W2MnB4(112) (Immm, no. 71)
functional: GGA-PBEsol
work function: 4.90 eV

Mo4C (P-3m1, no. 164)
functional: r²SCAN
E_form: 0.22 eV/atom